DFT results

| formula | space group | case | method | ΔE_ads(OH) at the RPBE level [eV] |
|---|---|---|---|---|
| A15 PtMo3 | Pm-3n, no. 223 | (211) facet | RPBE | -0.85 |